Computed values

- a free-standing (101) film of 8 cation layers cut from polar orthorhombic (Pca21) Hf0.5Zr0.5O2, polar axis c, Hf and Zr in alternate planes, 1×2 cell, with 3 × (OH⁻ added on the positive face and H⁺ added on the negative face) per 74 Å² cell: LDA on r2SCAN+rVV10 geometries (remark: not checked against measurements) bulk energy of the parent phase with respect to monoclinic P21/c bulk 43.3 meV per cation
- free-standing (100) slab of polar orthorhombic (Pca21) ZrO2 with 2 cation layers, polar axis: c, in-plane lattice: relaxed, reference area: as cut, adsorbates: none: r2SCAN+rVV10 (remark: not checked against measurements) bulk energy of the parent phase with respect to monoclinic P21/c bulk 34.8 meV per cation
- free-standing (101) slab of polar orthorhombic (Pca21) HfO2 with 8 cation layers, polar axis [001], NH3-covered surfaces (1 NH3/36 Å² each): PBEsol on r2SCAN+rVV10 geometries (remark: not checked against measurements) bulk energy of the parent phase with respect to monoclinic P21/c bulk 60.0 meV per cation